First-principles data

compound, system, theory, remark, distance from Mo to its nearest bonded O neighbour [Å], Mo-O bond length (max) [Å], d_min(Mo–Mo) [Å], d_max(Mo–Mo) [Å], Mo–N bond length to the adsorbate [Å]
"Mo(110)-(2×1)-O (θ = 1/2, 3-fold hollow sites)", "surface Mo atom (bonded to 2 O and 10 Mo, and to N of the adsorbate; 1.0 Å below the adsorbate-free surface's top heavy atom) beside reacted ZrCp(NMe2)3 (split into C9H17N2Zr (on Mo and O) and C2H6N (on Mo)), surface coverage 0.89 nm⁻²", r²SCAN+rVV10, other products may be lower, 2.09, 2.11, 2.57, 3.25, 2.21